At the rev-vdW-DF2//r²SCAN+rVV10 level, the etch step (*Si)SiH(OH)2 + HF(g) → *SiH + SiHF(OH)2(g) (HF breaking the last Si-Si back bond) on Si(111), with one H on each top Si atom (1.15 nm² cell) (remark: not checked against measurements) shows an initial-state adsorption energy Ead (negative for binding) of -0.45 eV, a reaction energy from separated reactants to separated products of -1.21 eV, a reaction energy ΔEr (free reactants to adsorbed products, desorption excluded) of -1.44 eV and a desorption energy of the gas-phase product of 0.23 eV.

According to RPBE//r²SCAN+rVV10, the reaction O-H* + AlMe2Cl → O-AlMeCl* + CH4 (first ligand exchange) on low-cristobalite SiO2(101) with 4.9 single silanol groups per square nanometre (cell cross-section 1.63 nm² parallel to the surface) (remark: not checked against measurements) has a pre-reaction adsorption energy, negative when bound of -0.50 eV, a reaction energy from separated reactants to separated products of -2.04 eV, an E(adsorbed products) − E(separated reactants), before desorption of -1.92 eV and a product desorption energy of -0.12 eV.

According to rev-vdW-DF2//r²SCAN+rVV10, the reaction N-H* + SiMe3(OMe) → N-SiMe3* + MeOH (first ligand exchange) on (0001) surface of β-Si3N4 covered by 6.0 NH2 and 6.0 NH per nm² (cell cross-section 1.50 nm² parallel to the surface) (remark: not checked against measurements) has a pre-reaction adsorption energy, negative when bound of -0.43 eV, a reaction energy from separated reactants to separated products of 0.20 eV, an E(adsorbed products) − E(separated reactants), before desorption of 0.03 eV and a product desorption energy of 0.17 eV.

At the HSE06-D3(BJ)//r²SCAN+rVV10 level, the reaction O-HfCl3* + H2O → O-HfCl2(OH)* + HCl (co-reactant's ligand exchange; following O-H* + HfCl4 → O-HfCl3* + HCl; the grafted Hf is bonded to two O and one OH of the surface; one surface proton has also moved) on hydroxylated (001) surface of monoclinic HfO2, bearing 7.6 bridging OH groups per square nanometre (cell cross-section 1.06 nm² parallel to the surface) (remark: not checked against measurements) shows a pre-reaction adsorption energy, negative when bound of -1.14 eV, a reaction energy from separated reactants to separated products of 0.45 eV and an energy of reaction from isolated reactants to isolated products, at the best site identified of 0.00 eV.

At the rev-vdW-DF2//r²SCAN+rVV10 level, the etch step F2(g) → F (on a further Ge and a further Ge) + F (on its neighbour Si), with the surface's Ge-Ge parted (the first reaction of F2 near the Ge-Si back bond of (*Si)2GeF2; once the site has reacted with 1 F2) on Si0.5Ge0.5(100)(2×1) with one F per dimer atom (four-coordinate germanium site, initial bond distances 1.72 and 1.77 Å to fluorine, 2.39 and 2.40 Å to silicon, 1.22 nm² cell) (remark: not checked against measurements; one random arrangement of the alloy) shows a binding energy of the reactant on the surface before reaction (negative if bound) of -0.15 eV and a ΔE from the separated reactants to the product of -5.20 eV.

According to RPBE//r²SCAN+rVV10, the reaction SiMe3(NMe2) → SiMe3* + NMe2* (dissociative adsorption) on bare rutile TiO2(110) (cell cross-section 1.15 nm² parallel to the surface) (remark: not checked against measurements; sensitive to the slab's thickness) has a pre-reaction adsorption energy, negative when bound of 0.81 eV and a ΔE_rxn from the separated reactants to the product of -0.12 eV.

According to RPBE//r²SCAN+rVV10, the etch step (*Ge)GeF3 + HF(g) → *GeH + GeF4(g) (HF breaking the last Ge-Ge back bond; once the site has reacted with 2 F2) on (2×1) Ge(100) with one fluorine atom chemisorbed on each atom of the surface dimers (computational cell spanning 1.28 nm² in the surface plane) (remark: not checked against measurements) has an initial-state adsorption energy Ead (negative for binding) of -0.16 eV.